First-principles data

Compound	Space group	System	Functional	Remark	Result
1T-HfSe2	P-3m1	-	HSE06+D3	-	atomic volume 25.5 Å³ per atom
AgNi$_{2}$VS$_{4}$	P$\bar{4}$2m	uniaxial strain ε = +1.2% along [110]	DFT (r2SCAN)	-	atomic volume 20.7 Å³ per atom
Fr2Tl2IBr3	Pm	-	DFT (r2SCAN)	-	conduction-band effective mass 0.44 m_e
Li3HF2	Immm	-	EV93	doubtful	harmonic mean of the directional hole effective masses 1.633 m_e
VSeTe	C2/m	-	DFT (PBEsol)	without LO-TO splitting	highest-frequency Γ mode without LO–TO splitting 329 cm⁻¹
ZrGeO4	I41md	-	hybrid DFT (HSE06)	-	calculated minimum direct band gap 3.856 eV
LaZrNi$_{2}$Ge$_{2}$	P$\bar{3}$m1	-	DFT (r2SCAN)	-	atomic volume 18.4 Å³ per atom
Cs$_{4}$SnPb$_{3}$Sb$_{4}$	P3m1	-	PET-MAD-S 1.6 (machine-learned potential)	-	incompressibility 20 GPa
Al$_{7}$P$_{5}$Sb$_{2}$	R3m	-	DFT (PBEsol)	without LO-TO splitting	highest-frequency Γ mode without LO–TO splitting 440 cm⁻¹
HfZrZnIn	P4mm	-	HSE03	-	mean density of states in a window of roughly ±0.2 eV centred on E$_{F}$ 0.807 states/eV per atom; avg. Fermi velocity v$_{F}$ 3.157 10⁵ m/s; VRH shear modulus G 40.17 GPa; modulus of elasticity (Hill average) 106.7 GPa; C11 133.0 GPa; C12 88.65 GPa
Cd5Se3Te2	R3m	+0.75% uniaxial strain along [0001]	hybrid DFT (HSE06)	without LO-TO splitting	highest-frequency Γ mode without LO–TO splitting 193 cm⁻¹
francium astatide (FrAt)	Pm$\bar{3}$m	-	DFT (r2SCAN)	-	calculated E$_{gap}$ 3.18 eV